With GGA-PBE, we obtain for Ti2CdPb (Pmmm, No. 47) (+0.75% biaxial strain in the (001) plane) a theoretical band gap of 0.00 eV.

With GGA-PBEsol, we obtain for ZrMoN2 (P-6m2, No. 187) a formation energy per atom of -1.11 eV atom⁻¹.

With GGA-PBEsol, we obtain for Ba2NbTiO6 (P4/mmm, No. 123) (-2% biaxial strain in the (110) plane) a volume of 12.8 Å³ per atom.

With GGA-PBE, we obtain for CaPdF4 (I4/mcm, No. 140) (remark: doubtful) a hole effective mass (harmonic mean over directions) of 5.214 m_e.

Calculations on Sr2N (R-3m) (on the lattice of Ba2N) with r2SCAN+D3(BJ) yield a near-Fermi-level density of states (DOS, window half-width ≈ 0.2 eV) of 0.282 states/eV per atom and a mean Fermi speed of 5.405 10⁵ m/s.

With GGA-PBE, we obtain for PbCdSeTe (R3m, No. 160) (at 4 GPa) a minimum optical phonon frequency ω_min at the Γ point (imaginary modes negative) of 68.07 cm-1.

Calculations on GaAlN2 (P3m1) (-1.5% biaxial strain in the (11-20) plane) with r²SCAN yield a volume of 10.7 Å³ per atom.

Calculations on SnSb2Te4 (I-4m2, No. 119) with GGA-PBEsol yield a length of lattice vector a of 6.115 Å, a c lattice constant of 12.19 Å, a D_calc of 6.356 g/cc and an avg. NN distance rNN of 3.039 Å. When SnSb2Te4 (trigonal, R-3m) is measured, the density is 6.493 g/cm³ (calculated from lattice parameters).

Calculations on Au2Nb3S6Te (Amm2) (on the lattice of Ag2Nb3S6Te) with LDA yield a theoretical band gap of 0.00 eV.

With WC, we obtain for Mo4CoPtNi2 (P4/mmm, No. 123) a near-Fermi-level density of states (DOS, window half-width ≈ 0.2 eV) of 0.795 states/eV per atom, a near-EF spin polarization of 5.72 % and a maximum site-projected spin moment of 0.778 Bohr magnetons.

Calculations on PtPdF8 (C2, No. 5) (+1% uniaxial strain along [100]) with PET-MAD-S 1.6 (machine-learned potential) yield a strain energy of 0.142 meV/atom and a uniaxial tensile stress (negative in compression) of 0.337 GPa.

Calculations on InAg3O2 (R-3m, No. 166) with PBE+U yield a near-Fermi-level density of states (DOS, window half-width ≈ 0.2 eV) of 0.142 states/eV per atom.

With GGA-PBEsol, we obtain for AlW7 (Cmmm, No. 65) a volume of 15.6 Å³ per atom.

With WC, we obtain for LiSc2Ga2 (P4/mbm, No. 127) (+1.2% biaxial strain in the (100) plane) a near-Fermi-level density of states (DOS, window half-width ≈ 0.2 eV) of 0.757 states/eV per atom.

Calculations on RuCoAl2 (I41/amd) with MACE-MPA-0 (machine-learned potential) yield a volume of 12.7 Å³ per atom.

With GW (G₀W₀@PBE), we obtain for CrO3 (Ama2, No. 40) (+1.5% uniaxial strain along [001]) (remark: doubtful: the step to a band edge, which was taken from another method's bands, may not hold here) a theoretical minimum direct band gap of 4.070 eV. When unstrained CrO3 (Ama2) is measured, the optical gap is 2.0 eV.